Computed values

When S replacing P (site 3 of 6) in In5AlP6 (space group Pm) (1 in 12) is calculated with PBE+D3(BJ) (remark: doubtful: it includes the strain energy of another functional's geometry), the substitution energy is -0.01 eV.

When MnFe3 (space group R-3m) is calculated with PBEsol, the lattice constant a is 7.886 Å, the lattice constant c is 2.389 Å, the density is 8.612 g/cm³, the mean distance to the nearest neighbour is 2.389 Å and the mean distance from Fe to its 8 nearest neighbours is 2.406 Å.

We ran CHGNet 0.3.0 (machine-learned potential) on the (10-10) surface of L11 PtCu (space group R-3m) (5.4 Å film) and found that its surface energy is 1.20 J/m².

We ran PBEsol on the (10-10) surface of ScInGa2O6 (space group P-3m1) (8.6 Å film) and found that its theoretical band gap is 1.87 eV.

When a neutral vacant B site in calcite-type GaBO3 (40-atom cell) is calculated with PBE, the net spin moment of the cell is 3 μB and the largest spin moment on one atom is 0.709 μB.

When the (010) surface of TiMo (space group Cmmm) (4.6 Å film) is calculated with PBEsol (remark: doubtful: it includes the strain energy of another functional's geometry), the surface energy is 2.49 J/m².

We ran PET-OMAD-S (machine-learned potential) on FeNiSi2 (space group P21) and found that its volume is 10.8 Å³ per atom.

We ran PBE on a nanosheet of Pb3GeSSe2Te (remark: doubtful) and found that its electron affinity is 3.49 eV.